DFT results

When ZnPt₂Sc₂ (Immm, #71) is calculated with r2SCAN, the unscreened plasma frequency is 4.27 eV, the Fermi velocity v_F (rms) is 4.33 ×10⁵ m/s, the ρ_0λ product is 13.0 ×10⁻¹⁶ Ω m², the lowest free-carrier plasma energy is 2.64 eV, the Drude plasma energy (maximum over directions) is 5.96 eV and the ρ_0λ along the best axis is 7.67 ×10⁻¹⁶ Ω m².
We ran r²SCAN+rVV10 on ordered GaI₀.₈Br₀.₂ (I4, #79) and found that its volume per atom is 33.5 Å^3/atom.
When zinc orthotellurate (R3̄, #148) is calculated with r²SCAN shifted to the HSE06 gap, the energy at which direct absorption first reaches 1 per micrometre is 4.17 eV, the computed absorption threshold measured from the band-gap energy is 0.84 eV, the energy at which direct absorption first reaches 10 per micrometre is 4.86 eV, the optical absorption coefficient for vertical transitions at a wavelength of 589 nm is 0.00 per μm and the photovoltaic efficiency limit of a 0.5 μm film from direct optical transitions is 0.1 %.
We ran r2SCAN on Sn₃InIr₄Sr₂ (P4̄m2, #115) and found that its computed E_g (with SOC) is 0.00 eV.